Calculated properties

Q: What does LDA give for CdZn<sub>4</sub>S<sub>5</sub> (#160) (remark: doubtful: it includes the strain energy of another functional's geometry)?
A: The formation energy is -0.82 eV/atom.

Q: What does PBEsol give for Cs<sub>2</sub>PbClBr<sub>5</sub> (#107)?
A: The formation energy is -1.29 eV/atom.

Task: estimate the SOGGA11 result for W<sub>2</sub>SiP (#99).
Answer: formation energy -0.24 eV/atom

Task: estimate the LDA result for K<sub>3</sub>MgCdBiO<sub>6</sub> (#5) (remark: doubtful: it includes the strain energy of another functional's geometry).
Answer: formation energy -1.65 eV/atom

Task: estimate the optPBE-vdW result for Pt<sub>2</sub>CuAl (#123).
Answer: formation energy -0.69 eV/atom

Task: estimate the r2SCAN+rVV10 result for Sn<sub>3</sub>SiO<sub>8</sub> (#71).
Answer: formation energy -2.11 eV/atom

Q: What does r2SCAN give for Cu<sub>6</sub>S<sub>2</sub>Se (#139)?
A: The formation energy is -0.10 eV/atom.

Q: What does LDA give for HgZn2Te3 (C2221) (remark: doubtful: it includes the strain energy of another functional's geometry)?
A: The formation energy is -0.17 eV/atom.

Q: What does PBEsol give for SrMgZn<sub>2</sub>Al<sub>2</sub> (#164)?
A: The formation energy is -0.18 eV/atom.

Q: What does r2SCAN+D4 give for Cs<sub>2</sub>Li<sub>2</sub>MgZnS<sub>4</sub> (#21) (remark: doubtful: it includes the strain energy of another functional's geometry)?
A: The formation energy is -1.50 eV/atom.

Task: estimate the MACE-MPA-0 (machine-learned potential) result for CoNi<sub>3</sub>Pd<sub>2</sub> (#156).
Answer: formation energy 0.06 eV/atom

Task: estimate the r2SCAN result for Ga3AlAsSb3 (P3m1).
Answer: formation energy -0.26 eV/atom

Task: estimate the PBEsol result for Ga5N2As3 (Imm2).
Answer: formation energy -0.22 eV/atom

Task: estimate the SevenNet-0 (machine-learned potential) result for SbAsP<sub>6</sub> (#146) (remark: doubtful: it relaxed to a cell whose proportions differ from the given one's by over 8%).
Answer: formation energy 0.04 eV/atom

Q: What does HSE06 give for Pt<sub>2</sub>RhAl (#123)?
A: The formation energy is -0.78 eV/atom.

Q: What does optPBE-vdW give for Zr<sub>6</sub>In<sub>3</sub>CAs<sub>2</sub> (#8)?
A: The formation energy is -0.63 eV/atom.

Q: What does PBEsol give for Al<sub>2</sub>SiSe (#122)?
A: The formation energy is -0.26 eV/atom.

Task: estimate the TM result for Nb<sub>3</sub>CN<sub>2</sub> (#38) (remark: doubtful: it includes the strain energy of another functional's geometry).
Answer: formation energy -0.94 eV/atom

Q: What does mBEEF give for Ba<sub>2</sub>AlAu (#38)?
A: The formation energy is -0.55 eV/atom.

Task: estimate the OFR2 result for AlB2-type ScZn<sub>2</sub>.
Answer: formation energy -0.40 eV/atom

Task: estimate the WC result for RuAuBi<sub>2</sub>O<sub>6</sub> (#146) (remark: doubtful: it includes the strain energy of another functional's geometry).
Answer: formation energy -0.85 eV/atom

Q: What does r2SCAN give for AlAgCu<sub>2</sub> (#99)?
A: The formation energy is -0.06 eV/atom.

When TiAl (L10 (γ), P4/mmm) is measured, the formation enthalpy is -75.3 kJ/mol (298 K).
Task: estimate the PBEsol result for TiAl (#123).
Answer: formation energy -0.11 eV/atom

Q: What does PET-MAD-S 1.6 (machine-learned potential) give for LuGeTe (#129)?
A: The formation energy is -0.96 eV/atom.